[LDA] CdSiAs₂ [P3m1]: unit-cell parameter a = 4.014 Å, c-axis lattice parameter = 6.789 Å, density = 5.090 g/cm3, mean nearest-neighbour distance = 2.392 Å, shortest Cd–neighbor distance in the first coordination shell = 2.519 Å, longest Cd–X distance (X = first-shell neighbor) = 2.612 Å [measured: CdSiAs2 (chalcopyrite, I-42d): density 5.12 g/cm³ (298 K, X-ray)]
[PBE+D3(BJ)] WMo₃S₇Se [P3m1]: unit-cell parameter a = 3.165 Å, c-axis lattice parameter = 24.37 Å, density = 6.087 g/cm3, mean nearest-neighbour distance = 2.413 Å, shortest Mo–neighbor distance in the first coordination shell = 2.394 Å, longest Mo–X distance (X = first-shell neighbor) = 2.514 Å
[rev-vdW-DF2] TaNbW₂Se₈ [P6̄m2]: unit-cell parameter a = 3.375 Å, c-axis lattice parameter = 25.98 Å, density = 8.250 g/cm3, mean nearest-neighbour distance = 2.574 Å
[PBEsol] ZnTa₂O₆ [C2/m], under an applied pressure of 5 GPa: unit-cell parameter a = 9.712 Å, b lattice parameter = 3.743 Å, c-axis lattice parameter = 6.394 Å, density = 8.225 g/cm3, mean nearest-neighbour distance = 1.871 Å, shortest Zn–neighbor distance in the first coordination shell = 1.914 Å
[PBEsol] Sc4Ir7Co [C2/m]: unit-cell parameter a = 8.763 Å, b lattice parameter = 5.184 Å, c-axis lattice parameter = 8.974 Å, density = 13.76 g/cm3, mean nearest-neighbour distance = 2.656 Å, β (conventional cell) = 110.3 degrees
[PBEsol] Cd₇ZnS₈ [P3m1], (112̄0) in-plane biaxial strain of +0.8%: unit-cell parameter a = 4.086 Å, c-axis lattice parameter = 26.89 Å, density = 4.776 g/cm3, mean nearest-neighbour distance = 2.485 Å, shortest S–neighbor distance in the first coordination shell = 2.331 Å, longest S–X distance (X = first-shell neighbor) = 2.532 Å
[PBEsol] Au₈O₃S [P4̄2m], (001) in-plane biaxial strain of +0.8%: unit-cell parameter a = 4.819 Å, c-axis lattice parameter = 9.640 Å, density = 12.28 g/cm3, mean nearest-neighbour distance = 2.058 Å, shortest S–neighbor distance in the first coordination shell = 2.223 Å, longest S–X distance (X = first-shell neighbor) = 2.223 Å
[r²SCAN] Hf₂W₂AlC₃ [P3̄m1], (0001) in-plane biaxial strain of -1.5%: unit-cell parameter a = 3.154 Å, c-axis lattice parameter = 24.06 Å, density = 12.62 g/cm3, mean nearest-neighbour distance = 2.259 Å, shortest C–neighbor distance in the first coordination shell = 2.090 Å, longest C–X distance (X = first-shell neighbor) = 2.317 Å
[r²SCAN] W2NbCrN4 [P3m1], +1% biaxial strain in the (0001) plane: unit-cell parameter a = 2.869 Å, c-axis lattice parameter = 22.34 Å, density = 11.86 g/cm3, mean nearest-neighbour distance = 2.139 Å, shortest W–neighbor distance in the first coordination shell = 2.125 Å, longest W–X distance (X = first-shell neighbor) = 2.270 Å
[PBE] ZrWMo2N4 [P-3m1], -1.5% biaxial strain in the (11-20) plane: unit-cell parameter a = 2.882 Å, c-axis lattice parameter = 11.43 Å, density = 10.43 g/cm3, mean nearest-neighbour distance = 2.170 Å, shortest N–neighbor distance in the first coordination shell = 2.146 Å, longest N–X distance (X = first-shell neighbor) = 2.287 Å
[PBEsol] Cd5ZnS6 [P3m1], +0.5% biaxial strain in the (0001) plane: unit-cell parameter a = 4.079 Å, c-axis lattice parameter = 19.91 Å, density = 4.746 g/cm3, mean nearest-neighbour distance = 2.474 Å, shortest S–neighbor distance in the first coordination shell = 2.324 Å, longest S–X distance (X = first-shell neighbor) = 2.528 Å
[PBEsol] CaCO₃ [R3̄c], under an applied pressure of 5 GPa: unit-cell parameter a = 4.966 Å, c-axis lattice parameter = 16.18 Å, density = 2.886 g/cm3, mean nearest-neighbour distance = 1.492 Å, average of the 6 shortest interatomic distances from the Ca site = 2.301 Å [measured: CaCO3 (calcite, R-3c) at ambient pressure: a = 4.99, c = 17.04 Å, density 2.71 g/cm³ (298 K)]
[PBEsol] wurtzite InN: unit-cell parameter a = 3.541 Å, c-axis lattice parameter = 5.722 Å, density = 6.886 g/cm3, mean nearest-neighbour distance = 2.159 Å [measured: a = 3.548, c = 5.703 Å, density 6.89 g/cm³ (298 K, Archimedean displacement)]
[r²SCAN] TaNb4N5 [P-6m2]: unit-cell parameter a = 2.950 Å, c-axis lattice parameter = 14.40 Å, density = 9.526 g/cm3, mean nearest-neighbour distance = 2.228 Å
[PBE] HfTi3Si4 [Pm], +1% uniaxial strain along [010]: unit-cell parameter a = 5.073 Å, b lattice parameter = 3.718 Å, c-axis lattice parameter = 6.612 Å, density = 5.786 g/cm3, mean nearest-neighbour distance = 2.521 Å, shortest Si–neighbor distance in the first coordination shell = 2.422 Å
[PBE+D3(BJ)] AuSbS₂ [P4mm], +1.2% uniaxial deformation along [110]: unit-cell parameter a = 4.906 Å, c-axis lattice parameter = 3.591 Å, density = 7.355 g/cm3, mean nearest-neighbour distance = 2.520 Å, shortest Sb–neighbor distance in the first coordination shell = 2.698 Å, longest Sb–X distance (X = first-shell neighbor) = 2.698 Å